| Formula | System | Method | Remark | Result |
|---|---|---|---|---|
| bare Cu(111) | reaction HfI4 → HfI3* + I* at a full inhibitor layer of 3-hexyne (bound by hexyne → C6H9* + ½ H2; 2.7 per nm²), less one molecule per cell,, 1.48 nm² cell, gas at 10 Pa | transition-state theory on optB88-vdW//r²SCAN+rVV10 | not checked against measurements; the inhibitors move aside, over an unknown barrier; with estimated vibrations | log10(net TOF / s⁻¹) at 150 °C, without competing reactions 3.5; log10(net TOF / s⁻¹) at 250 °C, without competing reactions 3.1; log10(net TOF / s⁻¹) at 350 °C, without competing reactions 2.8 |
| methylated a-SiO₂ representing SiOCH, with surface densities of 2.8 nm⁻² for Si-CH₃ and 1.4 nm⁻² for OH | reaction Co(CO)3(NO) → Co(CO)2(NO)* + CO, 1.45 nm² periodic slab, gas held at 10 Pa | transition-state theory on ωB97M-V//r²SCAN+rVV10 | r2SCAN+rVV10 missed its lab check on sticking probabilities; its electronic state is in doubt; one patch of a glass that a learned potential made; the slab may have a lower form | log10(net TOF / s⁻¹) at 150 °C, without competing reactions -9.3; log10(net TOF / s⁻¹) at 250 °C, without competing reactions -7.4; log10(net TOF / s⁻¹) at 350 °C, without competing reactions -6.1; log10(net TOF / s⁻¹) at 450 °C, without competing reactions -5.2 |
| TiN(100) (clean surface) | reaction Ru(dmbd)(CO)3 → Ru(CO)3* + dmbd* (Ru(dmbd)(CO)3 = tricarbonyl(2,3-dimethylbutadiene)ruthenium) at a full inhibitor layer of butanal (bound by butanal → C4H7O* + ½ H2; 5.6 per nm²), less one molecule per cell,, 1.78 nm² periodic slab, gas held at 10 Pa | transition-state theory on r²SCAN+rVV10 | not checked against measurements; from a constrained structure, not a true saddle; its electronic state is in doubt; the final products' energy is unknown; the inhibitors move aside, over an unknown barrier; with estimated vibrations | log10(net TOF / s⁻¹) at 150 °C, without competing reactions -46.1; log10(net TOF / s⁻¹) at 250 °C, without competing reactions -37.9; log10(net TOF / s⁻¹) at 350 °C, without competing reactions -32.4 |
| amorphous Al2O3 with 7.2 OH per nm² | reaction Mo(MeCp)(CO)2(NO) → Mo(MeCp)(CO)(NO)* + CO (Mo(MeCp)(CO)2(NO) = dicarbonyl(methylcyclopentadienyl)(nitrosyl)molybdenum) at a full inhibitor layer of aniline (bound by aniline + OH* → C6H6N* + H2O; 4.5 per nm²), less one molecule per cell,, 1.11 nm² cell, gas at 10 Pa | transition-state theory on HSE06-D3(BJ)//r²SCAN+rVV10 | not checked against measurements; a higher saddle may lie on the way; from a constrained structure, not a true saddle; one patch of a glass that a learned potential made; the constraint may raise the top; the slab has a lower form; the true top may be higher; with estimated vibrations | log10(net TOF / s⁻¹) at 150 °C, without competing reactions -38.9; log10(net TOF / s⁻¹) at 250 °C, without competing reactions -32.0; log10(net TOF / s⁻¹) at 350 °C, without competing reactions -27.3 |
| bare Mo(110) | reaction Ru(chd)(CO)3 → Ru(chd)(CO)2* + CO* (Ru(chd)(CO)3 = tricarbonyl(1,3-cyclohexadiene)ruthenium), 1.12 nm² cell, gas at 10 Pa | transition-state theory on optB88-vdW//r²SCAN+rVV10 | r2SCAN+rVV10 missed its lab check on sticking probabilities; the product can fall back, so it assumes a further step that takes 1 s | log10(net TOF / s⁻¹) at 150 °C, without competing reactions 1.7; log10(net TOF / s⁻¹) at 250 °C, without competing reactions 1.5; log10(net TOF / s⁻¹) at 350 °C, without competing reactions 1.3; log10(net TOF / s⁻¹) at 450 °C, without competing reactions 1.2 |
| clean (110) facet of W | reaction HfCp(NMe2)3 → Hf(C5H5)(NMe2)2* + NMe2* (HfCp(NMe2)3 = (cyclopentadienyl)tris(dimethylamido)hafnium) at a full inhibitor layer of benzenethiol (bound by PhSH → C6H5* + S* + ½ H2; 2.0 per nm²), 1.48 nm² periodic slab, gas held at 10 Pa | transition-state theory on r²SCAN+rVV10 | not checked against measurements; the inhibitors move aside, over an unknown barrier; the product can fall back, so it assumes a further step that takes 1 s; with estimated vibrations | log10(net TOF / s⁻¹) at 150 °C, without competing reactions -26.5; log10(net TOF / s⁻¹) at 250 °C, without competing reactions -25.3; log10(net TOF / s⁻¹) at 350 °C, without competing reactions -24.4 |
| clean (0001) facet of Ru | reaction [C5H9O2]* + HfCp(NMe2)3 → NMe2* + [C5H9O2]Hf(C5H5)(NMe2)2* (HfCp(NMe2)3 = (cyclopentadienyl)tris(dimethylamido)hafnium) at a full inhibitor layer of pivalic acid (bound by tBuCOOH → C5H9O2* + ½ H2; 3.8 per nm²), less one molecule per cell,, 1.57 nm² periodic slab, gas held at 10 Pa | transition-state theory on optB88-vdW//r²SCAN+rVV10 | not checked against measurements; from a constrained structure, not a true saddle; the final products' energy is unknown; with estimated vibrations | log10(net TOF / s⁻¹) at 150 °C, without competing reactions -28.3; log10(net TOF / s⁻¹) at 250 °C, without competing reactions -24.2; log10(net TOF / s⁻¹) at 350 °C, without competing reactions -21.4 |
| amorphous HfO₂ surface bearing 6.7 OH groups per nm² | reaction [C2H5S]* + Hf(NMe2)4 → NMe2* + [C2H5S]Hf(NMe2)3 (Hf(NMe2)4 = tetrakis(dimethylamido)hafnium) at a full inhibitor layer of ethanethiol (bound by EtSH + OH* → C2H5S* + H2O; 3.3 per nm²), 1.19 nm² periodic slab, gas held at 10 Pa | transition-state theory on optB88-vdW//r²SCAN+rVV10 | not checked against measurements; from a constrained structure, not a true saddle; in the adsorbed product the ligand only bridges to the surface; one patch of a glass that a learned potential made; the products lie above the transition state; with estimated vibrations | log10(net TOF / s⁻¹) at 150 °C, without competing reactions -6.2; log10(net TOF / s⁻¹) at 250 °C, without competing reactions -6.5; log10(net TOF / s⁻¹) at 350 °C, without competing reactions -6.7 |
| clean C54-TiSi₂(001) | reaction AcOH → C2H3O2* + H* (by C-H scission; AcOH = acetic acid), 1.57 nm² periodic slab, gas held at 10 Pa | transition-state theory on rev-vdW-DF2//r²SCAN+rVV10 | this method missed its lab check on sticking probabilities; assumes that the H is carried off; includes a rearrangement of the surface; other bonds change too; the slab has a lower form; with estimated vibrations | log10(net TOF / s⁻¹) at 150 °C, without competing reactions -4.7; log10(net TOF / s⁻¹) at 250 °C, without competing reactions -1.3; log10(net TOF / s⁻¹) at 350 °C, without competing reactions 0.9; log10(net TOF / s⁻¹) at 450 °C, without competing reactions 1.2 |
| (0001) surface of β-Si₃N₄ with 6.0 OH and 6.0 NH groups per square nanometre | reaction Mo(C6H6)2 → Mo(C6H6)* + C6H6, 1.50 nm² periodic slab, gas held at 10 Pa | transition-state theory on HSE06-D3(BJ)//r²SCAN+rVV10 | r2SCAN+rVV10 missed its lab check on sticking probabilities; a lower path may exist; a structure isn't fully relaxed; an upper limit; from a constrained structure, not a true saddle; the final products' energy is unknown; the product isn't quite the equation's; the slab has a lower form; with estimated vibrations | log10(net TOF / s⁻¹) at 150 °C, without competing reactions -26.2; log10(net TOF / s⁻¹) at 250 °C, without competing reactions -21.2; log10(net TOF / s⁻¹) at 350 °C, without competing reactions -17.8; log10(net TOF / s⁻¹) at 450 °C, without competing reactions -15.3 |